Computed values

KSr₃Ir₂Ta₂O₁₂ (#86) by DFT-PBEsol -> density 8.31 g/cm³, decomposition energy (negative if stable) 15 meV atom⁻¹, D(EF) 0.42 per eV per atom